Simulation summary

| formula | space group | method | result |
|---|---|---|---|
| LuY2Pt | P21/c | r2SCAN meta-GGA | maximum atomic magnetic moment μ_max 0.06 μ_B; spontaneous magnetization 0.04 T; magnitude of the spin polarisation of the Fermi-level density of states 6 % |
| SrBiO2I | Cmcm, orthorhombic | r2SCAN meta-GGA | heat of formation -2.02 eV/atom |